## Σ7 (321)[-111] symmetric tilt grain boundary in diamond-cubic Si
HSE06 results
remark: from thin grains and few k-points, so it can be tenths of an eV off
calculated gap energy E$_g$: 1.38 eV
highest occupied level relative to the bulk valence band maximum: -0.02 eV
lowest unoccupied level relative to the bulk CBM: 0.22 eV

## alpha-quartz silica, O interstitial, net spin 1 μB at charge -1 and 0 μB at charge -2, in a metastable form at charge -2
r2SCAN results
remark: such values missed their lab check
lattice relaxation energy in charge state -1, starting from the relaxed structure of charge state -2: 1.67 eV
Huang-Rhys parameter for charge state -1, from the relaxed geometry of charge state -2: 51
effective phonon frequency ħΩ for charge state -1 in the -1/-2 configuration coordinate diagram: 28 meV
lattice relaxation energy in charge state -2, starting from the relaxed structure of charge state -1: 2.11 eV
Huang-Rhys parameter for charge state -2, from the relaxed geometry of charge state -1: 53
effective phonon frequency ħΩ for charge state -2 in the -1/-2 configuration coordinate diagram: 36 meV